Calculated properties

Li<sub>4</sub>MnTiTa<sub>3</sub>S<sub>9</sub> in #160 by r²SCAN+rVV10 => ρ<sub>calc</sub> 5.58 g/cm³, energy above the convex hull of competing phases 31 meV per atom, energy of cohesion 5.19 eV per atom, DOS(E<sub>F</sub>) 0.12 per eV per atom
Ni7Mn23O40 in P-1 by r²SCAN+U => shear modulus 55 GPa, E 148 GPa
Sc<sub>2</sub>B<sub>3</sub>N<sub>5</sub> in #4 by r2SCAN meta-GGA => volume per atom 10.6 A^3/atom
Na<sub>2</sub>AgSiO<sub>4</sub> in #15 by r2SCAN meta-GGA => ρ<sub>calc</sub> 3.81 g/cm³, energy above the convex hull of competing phases 74 meV per atom, energy of cohesion 4.51 eV per atom